First-principles data

r2SCAN+U predicts that Cu2AgSr3O6 in Cmcm, orthorhombic has a maximum magnetic moment on an individual atom of 0.54 μB and a spontaneous magnetization of 0.00 T.

r2SCAN meta-GGA predicts that BeV2C2 in P63/mmc, hexagonal has a maximum magnetic moment on an individual atom of 0.40 μB, a spontaneous magnetization of 0.00 T, an absolute DOS spin polarization at EF of 0.00 % and an energy by which FM order is favored over the best competing order of -4 meV per magnetic atom.